Q: What does HSE06 give for gallium on the arsenic site adjacent to a missing arsenic atom in gallium monoarsenide (GaAs) (charge 0, spin 1/2, about C1 symmetry, nucleus: As with 4 Ga at 2.45 to 2.47 Å, 4.21 Å from the atom with the most spin) (remark: the isotropic part lacks core polarization; in a test radical the isotropic part was over 25% off the all-electron value)?
A: The smallest-magnitude principal value of the ⁷⁵As hyperfine tensor is 16.9 MHz, the intermediate-magnitude principal value of the ⁷⁵As hyperfine tensor is 18.4 MHz and the largest-magnitude principal value of the ⁷⁵As hyperfine tensor is 44.4 MHz.